DFT results

At the SG4 level, O$_\text{i}$ (q = 0) in HfNiZn$_{11}$ in P-1, #2 (26-atom host supercell) shows a D(E) averaged from about 0.4 eV below to about 0.4 eV above E$_{F}$ of 0.304 states/eV per atom. At the HSE06 level, Ti$_{3}$Ru$_{8}$Al$_{5}$ in I4mm, #107 shows a D(E) averaged from about 0.4 eV below to about 0.4 eV above E$_{F}$ of 0.486 states/eV per atom. At the WC level, In$_\text{Ga}$ (q = 0) (site 3 of 3) in InGa$_{5}$P$_{6}$ in P-4m2, #115 (24-atom supercell, referenced to the pure elements) (remark: doubtful: it includes the strain energy of another functional's geometry) shows an E$_{f}$ of 0.61 eV. According to PET-MAD-S 1.6 (machine-learned potential), a (010) slab of KO$_{3}$I in P2$_{1}$/m, #11 (d$_{slab}$ = 9.6 Å) has a specific surface energy of 0.24 J/m². At the LDA level, a (10-10) slab of Ca$_{3}$PtAl$_{3}$Sn$_{2}$ in P-62m, #189 (d$_{slab}$ = 6.3 Å) shows a work function Φ of 3.73 eV. According to HSE06, Ta$_\text{Nb}$ (next to 13 Nb and 1 Pd) in Nb$_{2}$Pd in P4/nmm, #129 (sublattice concentration 1/16) has a D(E) averaged from about 0.4 eV below to about 0.4 eV above E$_{F}$ of 0.634 states/eV per atom. At the GFN1-xTB (tight binding) level, CaPb$_{4}$Te$_{4}$Se in I4/m, #87 shows a volume of 28.5 Å³/atom. At the rev-vdW-DF2 level, a (0001) film of Mn$_{2}$Ga$_{2}$Sn (approximately 15 Å thick, indexed in the ordered unit cell, with Pb on the outermost Ga sites) shows a D(E) averaged from about 0.2 eV below to about 0.2 eV above E$_{F}$ of 0.734 states/eV per atom, a spin polarization near the Fermi level of -26.92 % and a maximum site-projected spin moment of 2.596 Bohr magnetons. At the r2SCAN+D4 level, MgAl2Se4 in R-3m shows a harmonic mean of the directional hole effective masses of 0.803 mₑ. At the PBEsol+DMFT level, vanadium incorporated on the Si sublattice in yttrium disilicide in P6/mmm, #191 (sublattice concentration 1/24) shows a maximum PM-phase persistent d-shell moment of 2.297 Bohr magnetons and a largest unscreened (instantaneous) d-shell local moment of 2.839 Bohr magnetons. At the r2SCAN level, a (010) slab of Na$_{2}$CrF$_{4}$ in P2$_{1}$/c, #14 (d$_{slab}$ = 18.7 Å) shows a calculated VBM–CBM gap of 1.79 eV. According to PBEsol0, ScTaCo2Bi2 in Pmn21 has a calculated largest spacing between adjacent energy levels near the Fermi level of 1.721 eV and a calculated HOMO-LUMO energy gap ΔE$_{HL}$ of 1.721 eV. According to rVV10, a sheet of SnPt3S2Se6 in Pm (2 layers) has a calculated VBM–CBM gap of 0.58 eV. At the HSE06 level, SrLa2Ag in P4mm shows a D(E) averaged from about 0.4 eV below to about 0.4 eV above E$_{F}$ of 1.031 states/eV per atom. At the SOGGA level, vanadium incorporated on the Ga sublattice in chalcopyrite copper gallium selenide in I-42d, #122 (sublattice concentration 1/8) (remark: doubtful: it includes the strain energy of another functional's geometry) shows a substitutional energy of 0.78 eV. According to AM05, Ag$_{6}$SnSb in Pmm2, #25 (remark: doubtful: it includes the strain energy of another functional's geometry) has a formation energy referenced to the Pmmn phases of Ag$_{3}$Sn and Ag$_{3}$Sb of -0.412 meV per atom. According to HSE06, Ba2SiSe2S2 in P21/m has a calculated density of 4.285 g/cm³, an average distance from each atom to its closest neighbor of 2.462 angstrom, a unit-cell parameter a of 6.712 angstrom, a unit cell dimension b of 7.045 angstrom, a c-axis length of 9.090 angstrom and a lattice angle β of the conventional cell of 108.9 deg. At the r2SCAN+D3(BJ)-ATM+SOC level, H$_\text{i}$ (q = 0) in ruthenium metal in R-3m, #166 (36-atom supercell, referenced to the pure elements) (remark: doubtful: it includes the strain energy of another functional's geometry) shows an E$_{f}$ of 0.24 eV. At the OFR2 level, a (100) slab of Ti$_{2}$WCu$_{4}$Al in P2$_{1}$/m, #11 (d$_{slab}$ = 11.6 Å) shows a D(E) averaged from about 0.2 eV below to about 0.2 eV above E$_{F}$ of 0.894 states/eV per atom. At the PET-OMat-S (machine-learned potential) level, Hf4Ni4Si5Ge3 in Cm shows a formation energy from the elements of -0.52 eV/atom. At the PBEsol level, Y$_{4}$P$_{4}$TeSe$_{3}$ in Cm, #8 shows an average bond length from Se to its 5 closest atoms of 2.930 angstrom and an average bond length from Te to its 5 closest atoms of 2.962 angstrom. According to r2SCAN, V$_\text{Ca}$ (q = 0) in Ca$_{2}$Cu$_{4}$Zn$_{3}$Al in P-4m2, #115 (30-atom host supercell) has a D(E) averaged from about 0.4 eV below to about 0.4 eV above E$_{F}$ of 0.414 states/eV per atom. At the PBEsol level, Ti3Cu4Ge2 in P31m shows a D(E) averaged from about 0.4 eV below to about 0.4 eV above E$_{F}$ of 0.531 states/eV per atom. According to PBEsol, Se$_\text{Pd}$ (q = 0) (next to 4 Se and 2 Te) in ordered PdTe$_{0.5}$Se$_{1.5}$ in Pc, #7 (24-atom supercell, referenced to the pure elements) has an E$_{f}$ of 2.12 eV.